Computed values

Within r²SCAN, Cd2Sn2AsSb3 (C2) (-1.5% uniaxial strain along [100]) is found to have a strain-induced change in total energy of 1.131 meV per atom and an applied uniaxial stress (σ > 0 for tension) of -0.723 GPa.

monoclinic iodyl fluoride (IO2F) (Cc, no. 9) (+2% (010) biaxial strain) was studied in rVV10, where its strain-induced change in total energy equals 1.766 meV per atom and its average in-plane stress (σ_xx + σ_yy)/2 (tensile > 0) equals 0.851 GPa.